Mn2AlSi (P4/mmm), (110) surface, 8.1 Å film by DFT-r2SCAN -> mean nearest-neighbour (NN) spacing 2.501 angstrom, distance between the top and bottom atomic planes of the slab 7.173 angstrom, minimum interatomic distance 2.475 angstrom
orthorhombic TaVB<sub>3</sub> (No. 63), (001) surface plane, film 4.6 angstroms in thickness by DFT-HSE06 -> calculated band gap 0.00 eV
Ga2GeSe (I-42d), (110) surface, 8.1 Å film by DFT-HSE06 -> VBM depth below vacuum 5.17 eV
BaZnO2 (Pna21), (010) surface, 3.7 Å film by HSE12 -> calculated band gap 3.77 eV
PtMn (P4/mmm), Sn substituting for Pt, 1 in 16 by DFT-PBEsol (remark: doubtful: the run may have ended in a false, metastable or unconverged electronic or spin state) -> electronic density of states near the Fermi level (within about 0.4 eV) 0.519 states/eV per atom, largest single-site spin moment (m<sub>max</sub>) 3.497 Bohr magnetons
tetragonal ordered Hf<sub>1.5</sub>Ti<sub>1.5</sub>Ni<sub>2</sub>Zn (No. 139) by DFT-PBEsol -> electronic density of states near the Fermi level (within about 0.4 eV) 1.135 states/eV per atom
rhombohedral Sc<sub>4</sub>Ru<sub>2</sub>PdGa (No. 166), (11-20) surface plane, film 6.8 angstroms in thickness by DFT-PBEsol -> E<sub>surf</sub> 1.67 J m-2
Sc2Hf2Co3 (R-3m), Zr substituting for Sc, 1 in 8 by DFT-r2SCAN -> electronic density of states near the Fermi level (within about 0.4 eV) 0.526 states/eV per atom
rhombohedral Ag<sub>2</sub>PbSnCl<sub>6</sub> (No. 146), zinc atom occupying a silver lattice site (Zn<sub>Ag</sub>) (site 2 of 2), Zn doping level: 25% by TASK -> largest single-site spin moment (m<sub>max</sub>) 0.360 Bohr magnetons
monoclinic Al<sub>2</sub>O<sub>3</sub> (No. 14), (001) surface plane, film 5.0 angstroms in thickness by rigid-ion Morse (force field) -> E<sub>surf</sub> 1.84 J m-2; vs experiment: Al2O3 (phase not stated): mean surface energy 0.905 J/m² (face)
orthorhombic LiGe<sub>2</sub>As<sub>3</sub> (No. 44) by DFT-r2SCAN -> Θ<sub>D</sub> (elastic) 281.5 K
trigonal Zn<sub>6</sub>S<sub>3</sub>Se<sub>2</sub>Te (No. 156) by DFT-r2SCAN -> unit-cell parameter a 3.960 angstrom, length of lattice vector c 19.46 angstrom